First-principles data

DFT-r2SCAN run on Zr7N9 (C2/m), dilute O solute finished: enthalpy of solution of O substituting for N = -3.97 eV, solution energy of O on the N site at saturation = 0.21 eV, volume change per O atom substituting for N = -0.5 Å^3
DFT-r2SCAN run on trigonal scandium hafnium nitride (Sc₆Hf₂N₇) (P3m1, #156), O in dilute solid solution finished: enthalpy of solution of O substituting for N = -7.06 eV, solution energy of O on the N site at saturation = -0.05 eV, volume change per O atom substituting for N = -1.4 Å^3